Calculated properties

Within PW91, a (110)-oriented film of TaC (t ≈ 10 Å, outermost Ta atoms replaced with Zr) is found to have a density of states within about 0.2 eV of the Fermi energy of 0.334 states/eV per atom. AlIn3Se4 (P1) was studied in r2SCAN+D3(BJ), where its atomic volume equals 26.5 Å^3/atom.